| formula | symmetry | theory | result |
|---|---|---|---|
| Bi3S4Cl | C2/m | r²SCAN | electronic part of the relative permittivity (ε_el) 7.40; lowest zone-centre optical mode frequency 22 cm-1; highest zone-centre phonon wavenumber with the longitudinal-optical (LO) correction 298 cm-1; mean wavenumber of the polar vibrational modes 75 cm-1 |
| CsTaWO6 | Ima2 | r²SCAN | electronic part of the relative permittivity (ε_el) 4.55; lowest zone-centre optical mode frequency -11 cm-1; highest zone-centre phonon wavenumber with the longitudinal-optical (LO) correction 972 cm-1 |
| SrZnSiS4 | P3_1 | r²SCAN | electronic part of the relative permittivity (ε_el) 4.78 |
| Be19CrO20 | P42/mmc | PBEsol+U, on the structure from r2SCAN+U | electronic part of the relative permittivity (ε_el) 3.42 |
| ordered GeSe0.25S1.75 | C2/c | r²SCAN | electronic part of the relative permittivity (ε_el) 5.08 |
| Ta3Rh3Sb4 | I-43d | r²SCAN | electronic part of the relative permittivity (ε_el) 37.27; lowest zone-centre optical mode frequency 49 cm-1; highest zone-centre phonon wavenumber with the longitudinal-optical (LO) correction 278 cm-1 |
| Na2CuTiO4 | P-1 | HSE06, on the structure from r2SCAN+U | electronic part of the relative permittivity (ε_el) 3.95 |
| RbBaTiTaO6 | P63/mmc | r²SCAN | electronic part of the relative permittivity (ε_el) 4.91; lowest zone-centre optical mode frequency -130 cm-1; highest zone-centre phonon wavenumber with the longitudinal-optical (LO) correction 842 cm-1 |
| BeB2S4 | Pc | r²SCAN | electronic part of the relative permittivity (ε_el) 6.02; lowest zone-centre optical mode frequency 125 cm-1; highest zone-centre phonon wavenumber with the longitudinal-optical (LO) correction 749 cm-1; mean wavenumber of the polar vibrational modes 588 cm-1 |
| chalcopyrite ZnSiSb2 | - | r2SCANh | electronic part of the relative permittivity (ε_el) 12.95; lowest zone-centre optical mode frequency 62 cm-1; highest zone-centre phonon wavenumber with the longitudinal-optical (LO) correction 352 cm-1 |
| NaSnCl3 (sodium tin trichloride) | R3c | r²SCAN | electronic part of the relative permittivity (ε_el) 3.29 |
| Si28B4C31 | P-43m | r²SCAN | electronic part of the relative permittivity (ε_el) 6.51; lowest zone-centre optical mode frequency 267 cm-1; highest zone-centre phonon wavenumber with the longitudinal-optical (LO) correction 1046 cm-1; mean wavenumber of the polar vibrational modes 793 cm-1 |